Computed values

## IrCuAl2 (P63mc), (10-10) surface, 3.6 Å film
DFT (PBEsol) results
calculated bandgap energy: 0.00 eV

## InGaS2 (P-6m2), Cd substituting for In, 25% Cd
PBE+D3(BJ) results
remark: doubtful
net spin magnetization integrated over the cell: 0.158 μB
maximum atom-resolved spin moment: 0.031 μB